harmonic transition-state theory on RPBE//rev-vdW-DF2 run on reaction Ir(Me-amd)(CO)2* → Ir(Me-amd)(CO)* + CO* on Ir(111) precovered with 5.6 CO per nm², 1.61 nm² cell, Me-amd: N,N'-dimethylacetamidinate (remark: the barrier may be too high, as the path starts above the reactants' lowest state; may be too fast, as any rise to the separated fragments isn't counted; the reactant is unbound in this method, so this means little) finished: log10 of the rate constant of the forward reaction in s⁻¹ at 200 °C = 13.0, log10 of the rate constant of the forward reaction in s⁻¹ at 300 °C = 13.1, log10 of the rate constant of the forward reaction in s⁻¹ at 400 °C = 13.1
harmonic transition-state theory on optB88-vdW//rev-vdW-DF2 run on NbF5* → NbF4* + F* on Si-terminated NbSi2(10-12) with 13.7 Si/nm² preadsorbed, 1.53 nm² surface supercell (remark: the same calculation in rev-vdW-DF2 missed its lab check on clean surfaces' barriers; a ligand has nearly left the adsorbed molecule; the layer has a lower arrangement that the search missed; may be too fast, as any rise to the separated fragments isn't counted) finished: log10 of the rate constant of the forward reaction in s⁻¹ at 200 °C = 12.2, log10 of the rate constant of the forward reaction in s⁻¹ at 300 °C = 12.2, log10 of the rate constant of the forward reaction in s⁻¹ at 400 °C = 12.3
harmonic transition-state theory on r²SCAN+rVV10//rev-vdW-DF2 run on SiI3OCH(CH3)2* dissociation to SiI2OCH(CH3)2* and I* on C54-phase TiSi2(131) with mixed Si/Ti termination (indexed with a < b < c) (remark: the same calculation in rev-vdW-DF2 missed its lab check on barriers; an adsorbate has partly split; it probably has a faster way to split) finished: log10 of the rate constant of the forward reaction in s⁻¹ at 200 °C = 12.2, log10 of the rate constant of the forward reaction in s⁻¹ at 300 °C = 12.2, log10 of the rate constant of the forward reaction in s⁻¹ at 400 °C = 12.2
harmonic transition-state theory on RPBE//rev-vdW-DF2 run on bond scission of adsorbed SiHCl2 that gives SiHCl* and Cl* on rhodium (100) (remark: further bonds break past the saddle) finished: log10 of the rate constant of the forward reaction in s⁻¹ at 200 °C = 12.0, log10 of the rate constant of the forward reaction in s⁻¹ at 300 °C = 12.1, log10 of the rate constant of the forward reaction in s⁻¹ at 400 °C = 12.1, log10 of the reverse rate coefficient in s⁻¹ per surface site at 300 °C, for unit coverages of the reacting species = 6.5
harmonic transition-state theory on optB88-vdW//rev-vdW-DF2 run on elementary step SiIN(CH3)2* → N(CH3)2* + SiI* on Ti5Si3(0001) with mixed Si/Ti termination (remark: the same calculation in rev-vdW-DF2 missed its lab check on barriers; the program warned about an electronic state) finished: log10 of the rate constant of the forward reaction in s⁻¹ at 200 °C = 2.2, log10 of the rate constant of the forward reaction in s⁻¹ at 300 °C = 4.3, log10 of the rate constant of the forward reaction in s⁻¹ at 400 °C = 5.7, log10 of the reverse rate coefficient in s⁻¹ per surface site at 300 °C, for unit coverages of the reacting species = 5.5
harmonic transition-state theory on r²SCAN+rVV10//rev-vdW-DF2 run on cyclo[C(CH3)CH2CH2CH2CH]_ads → cyclo[C(CH3)CH2CH2CHCH]_ads + H_ads at the Hf/N-terminated HfN(100) surface (remark: the same calculation in rev-vdW-DF2 missed its lab check on barriers) finished: log10 of the rate constant of the forward reaction in s⁻¹ at 200 °C = 4.5, log10 of the rate constant of the forward reaction in s⁻¹ at 300 °C = 6.0, log10 of the rate constant of the forward reaction in s⁻¹ at 400 °C = 7.1, log10 of the reverse rate coefficient in s⁻¹ per surface site at 300 °C, for unit coverages of the reacting species = 2.6, common logarithm of the reaction probability per molecule striking the surface from the gas at 300 °C = 0.0
harmonic transition-state theory on optB88-vdW//rev-vdW-DF2 run on reaction Al(CH3)3* → Al(CH3)2* + CH3* on Al/Ni-terminated NiAl(110) precovered with 1.2 dmap per nm², 1.64 nm² cell, dmap: 1-dimethylamino-2-propoxide (remark: the same calculation in rev-vdW-DF2 missed its lab check on clean surfaces' barriers; the layer rearranges into a lower form than its reference; counts from the reactant's rearranged layer; the top may be too high, as its layer is in a higher form than the reactant's; the search may have missed a lower arrangement of the layer; may be too fast, as any rise to the separated fragments isn't counted) finished: log10 of the rate constant of the forward reaction in s⁻¹ at 200 °C = 7.0, log10 of the rate constant of the forward reaction in s⁻¹ at 300 °C = 8.0, log10 of the rate constant of the forward reaction in s⁻¹ at 400 °C = 8.8
harmonic transition-state theory on rev-vdW-DF2 run on the reaction AlH3(N(CH3)3)* → AlH3* + N(CH3)3* on Al-terminated RuAl(100) precovered with 1.9 dmbd per nm², 1.61 nm² cell, dmbd: 2,3-dimethylbutadiene (remark: this method missed its lab check on clean surfaces' barriers; only an estimate, as no saddle converged; may be too fast, as any rise to the separated fragments isn't counted) finished: log10 of the rate constant of the forward reaction in s⁻¹ at 200 °C = 4.0, log10 of the rate constant of the forward reaction in s⁻¹ at 300 °C = 5.8, log10 of the rate constant of the forward reaction in s⁻¹ at 400 °C = 7.0, common logarithm of the reaction probability per surface collision from the gas phase at 300 °C, layer blocking not included = 0.0
harmonic transition-state theory on r²SCAN+rVV10//rev-vdW-DF2 run on SiH2I2* dissociating into SiHI2* and H* on Ru/Si-terminated RuSi (CsCl type) (110) precovered with 6.2 CO per square nanometre, 0.97 nm² surface supercell (remark: the same calculation in rev-vdW-DF2 missed its lab check on clean surfaces' barriers; it may split as it lands) finished: log10 of the rate constant of the forward reaction in s⁻¹ at 200 °C = 7.3, log10 of the rate constant of the forward reaction in s⁻¹ at 300 °C = 8.3, log10 of the rate constant of the forward reaction in s⁻¹ at 400 °C = 9.0
harmonic transition-state theory on optB88-vdW//rev-vdW-DF2 run on reaction Al(MeCp)Cl2* → AlCl2* + (MeCp)* on Al-terminated D023-ZrAl3(110) (remark: the same calculation in rev-vdW-DF2 missed its lab check on barriers) finished: log10 of the rate constant of the forward reaction in s⁻¹ at 200 °C = 8.6, log10 of the rate constant of the forward reaction in s⁻¹ at 300 °C = 9.3, log10 of the rate constant of the forward reaction in s⁻¹ at 400 °C = 9.9, log10 of the reverse rate coefficient in s⁻¹ per surface site at 300 °C, for unit coverages of the reacting species = 9.4, common logarithm of the reaction probability per molecule striking the surface from the gas at 300 °C = 0.0
harmonic transition-state theory on rev-vdW-DF2 run on reaction Ni(CH2CHCH2)(Cp)* → Ni(Cp)* + CH2CHCH2* on Ni-terminated δ-Ni2Si(100) (axes b < a < c) precovered with 7.6 H per nm², 1.05 nm² surface supercell (remark: this method missed its lab check on clean surfaces' barriers; the layer rearranges into a higher form than its reference, and a lower one may exist; an adsorbate's ring lies on the surface, and has nearly left its metal; close to its periodic image, so may depend on the cell's size; a lower path may have been missed; only an estimate, as no saddle converged; may be too fast, as any rise to the separated fragments isn't counted) finished: log10 of the rate constant of the forward reaction in s⁻¹ at 200 °C = 8.4, log10 of the rate constant of the forward reaction in s⁻¹ at 300 °C = 9.4, log10 of the rate constant of the forward reaction in s⁻¹ at 400 °C = 10.1
harmonic transition-state theory on rev-vdW-DF2 run on reaction of adsorbed AlF with adsorbed H to form adsorbed Al and adsorbed HF on Pt(111) (remark: this method missed its lab check on barriers; no saddle, and the path may rise further) finished: lg(kf/s⁻¹) at 200 °C, site-normalised, unit coverages = -10.6, lg(kf/s⁻¹) at 300 °C, site-normalised, unit coverages = -6.0, lg(kf/s⁻¹) at 400 °C, site-normalised, unit coverages = -2.7, log10 of the reverse rate coefficient in s⁻¹ per surface site at 300 °C, for unit coverages of the reacting species = 13.1
harmonic transition-state theory on r²SCAN+rVV10//rev-vdW-DF2 run on Al(CH2CHCH2)(C2H5)* → Al(CH2CHCH2)* + C2H5* on Al-terminated Ni2Al3(10-11) (remark: the same calculation in rev-vdW-DF2 missed its lab check on barriers; the saddle has no imaginary mode on a rigid slab; the barrier may be too low, as DFT didn't follow the whole path) finished: log10 of the rate constant of the forward reaction in s⁻¹ at 200 °C = 3.2, log10 of the rate constant of the forward reaction in s⁻¹ at 300 °C = 5.1, log10 of the rate constant of the forward reaction in s⁻¹ at 400 °C = 6.4, log10 of the reverse rate coefficient in s⁻¹ per surface site at 300 °C, for unit coverages of the reacting species = 4.4
harmonic transition-state theory on RPBE//rev-vdW-DF2 run on reaction Al(CH3)2Cl* → Al(CH3)Cl* + CH3* on Al-terminated γ-TiAl(110) precovered with 17.5 F per nm², 1.37 nm² surface supercell (remark: the surface itself rearranges; the layer has a lower arrangement that the search missed; the barrier may be too high, as the path starts above the reactants' lowest state; the search may have missed a lower arrangement of the layer; may include a further rebuilding of the surface; DFT didn't follow the whole path; may be too fast, as any rise to the separated fragments isn't counted) finished: log10 of the rate constant of the forward reaction in s⁻¹ at 200 °C = 0.1, log10 of the rate constant of the forward reaction in s⁻¹ at 300 °C = 2.3, log10 of the rate constant of the forward reaction in s⁻¹ at 400 °C = 3.9
harmonic transition-state theory on rev-vdW-DF2 run on reaction AlCpCl* → AlCl* + (Cp)* on Al/Cu-terminated η2-CuAl(001) (axes b < c < a) (remark: this method missed its lab check on barriers) finished: log10 of the rate constant of the forward reaction in s⁻¹ at 200 °C = 8.9, log10 of the rate constant of the forward reaction in s⁻¹ at 300 °C = 9.4, log10 of the rate constant of the forward reaction in s⁻¹ at 400 °C = 9.8, log10 of the reverse rate coefficient in s⁻¹ per surface site at 300 °C, for unit coverages of the reacting species = 7.1
harmonic transition-state theory on RPBE//rev-vdW-DF2 run on the reaction SiHCl3* → SiHCl2* + Cl* on Ni/Si-terminated NiSi(111) precovered with 1.9 acac per nm², 1.54 nm² cell, acac: acetylacetonate (remark: the path may rise further; only an estimate, as no saddle converged; the reactant is unbound in this method, so this means little) finished: log10 of the rate constant of the forward reaction in s⁻¹ at 200 °C = 2.2, log10 of the rate constant of the forward reaction in s⁻¹ at 300 °C = 3.8, log10 of the rate constant of the forward reaction in s⁻¹ at 400 °C = 5.0
harmonic transition-state theory on RPBE//rev-vdW-DF2 run on SiH3Cl(ads) → SiH2Cl(ads) + H(ads) on MoSi2(112) (tetragonal, Si termination, Br precoverage 6.5 nm⁻²), 1.24 nm² surface supercell (remark: the surface itself rearranges; the layer has a lower arrangement that the search missed; the barrier may be too high, as the path starts above the reactants' lowest state; the layer rearranges into a higher form than its reference, and a lower one may exist; the reactant is unbound in this method, so this means little) finished: log10 of the rate constant of the forward reaction in s⁻¹ at 200 °C = -5.9, log10 of the rate constant of the forward reaction in s⁻¹ at 300 °C = -2.9, log10 of the rate constant of the forward reaction in s⁻¹ at 400 °C = -0.7
harmonic transition-state theory on RPBE//rev-vdW-DF2 run on reaction HCOOH* → HCO* + OH* on Ru(0001) precovered with 1.3 dmpd per nm², 1.59 nm² cell, dmpd: 2,4-dimethylpentadienyl finished: log10 of the rate constant of the forward reaction in s⁻¹ at 200 °C = 6.1, log10 of the rate constant of the forward reaction in s⁻¹ at 300 °C = 7.2, log10 of the rate constant of the forward reaction in s⁻¹ at 400 °C = 7.9
harmonic transition-state theory on optB88-vdW//rev-vdW-DF2 run on SiH3SiHSiH3–H bond-breaking step Si3H8* → SiH3SiHSiH3* + H* on Si-terminated NiSi2(111) with 1.7 PF3 nm⁻² preadsorbed, 1.15 nm² surface supercell (remark: the same calculation in rev-vdW-DF2 missed its lab check on clean surfaces' barriers) finished: log10 of the rate constant of the forward reaction in s⁻¹ at 200 °C = 5.7, log10 of the rate constant of the forward reaction in s⁻¹ at 300 °C = 6.9, log10 of the rate constant of the forward reaction in s⁻¹ at 400 °C = 7.7, common logarithm of the reaction probability per surface collision from the gas phase at 300 °C, layer blocking not included = -3.2
harmonic transition-state theory on optB88-vdW//rev-vdW-DF2 run on reaction MoH2(cyclo[CCHCHCHCH])(Cp)* → MoH2(Cp)* + cyclo[CCHCHCHCH]* on Mo(321) (remark: the same calculation in rev-vdW-DF2 missed its lab check on barriers; an adsorbate's ring lies on the surface, and has nearly left its metal) finished: log10 of the rate constant of the forward reaction in s⁻¹ at 200 °C = 8.5, log10 of the rate constant of the forward reaction in s⁻¹ at 300 °C = 9.3, log10 of the rate constant of the forward reaction in s⁻¹ at 400 °C = 9.9
harmonic transition-state theory on optB88-vdW//rev-vdW-DF2 run on the reaction AlH3(N(CH3)3)* → AlH2(N(CH3)3)* + H* on Al-terminated Al3Ta(110) precovered with 17.2 Al per nm², 1.4 nm² cell (remark: the same calculation in rev-vdW-DF2 missed its lab check on clean surfaces' barriers; may be too fast, as any rise to the separated fragments isn't counted) finished: log10 of the rate constant of the forward reaction in s⁻¹ at 200 °C = 10.2, log10 of the rate constant of the forward reaction in s⁻¹ at 300 °C = 10.7, log10 of the rate constant of the forward reaction in s⁻¹ at 400 °C = 11.1, common logarithm of the reaction probability per molecule striking the surface from the gas at 300 °C = -0.9
harmonic transition-state theory on RPBE//rev-vdW-DF2 run on splitting of surface-bound SiHI2 into adsorbed SiI2 and one hydrogen adatom on the silicon-terminated (110) face of Mo3Si precovered with 4.4 chlorine atoms per square nanometer, 1.35 nm² surface supercell (remark: the layer rearranges into a higher form than its reference, and a lower one may exist) finished: log10 of the rate constant of the forward reaction in s⁻¹ at 200 °C = 11.0, log10 of the rate constant of the forward reaction in s⁻¹ at 300 °C = 11.4, log10 of the rate constant of the forward reaction in s⁻¹ at 400 °C = 11.7
harmonic transition-state theory on RPBE//rev-vdW-DF2 run on reaction H2* → 2 H* on Al-terminated θ-CuAl2(001) precovered with 21.9 H per nm², 1.46 nm² surface supercell (remark: a stray imaginary mode, so a lower structure may lie near; the surface itself rearranges; the layer rearranges into a higher form than its reference, and a lower one may exist) finished: log10 of the rate constant of the forward reaction in s⁻¹ at 200 °C = -7.6, log10 of the rate constant of the forward reaction in s⁻¹ at 300 °C = -4.8, log10 of the rate constant of the forward reaction in s⁻¹ at 400 °C = -2.8
harmonic transition-state theory on RPBE//rev-vdW-DF2 run on reaction Sc(Me-amd)Cp2* → Sc(Me-amd)(Cp)* + (Cp)* on Al/Sc-terminated Al3Sc(111), Me-amd: N,N'-dimethylacetamidinate (remark: no saddle, as the path falls straight to the products; the reactant is unbound in this method, so this means little) finished: log10 of the rate constant of the forward reaction in s⁻¹ at 200 °C = -1.4, log10 of the rate constant of the forward reaction in s⁻¹ at 300 °C = 0.7, log10 of the rate constant of the forward reaction in s⁻¹ at 400 °C = 2.1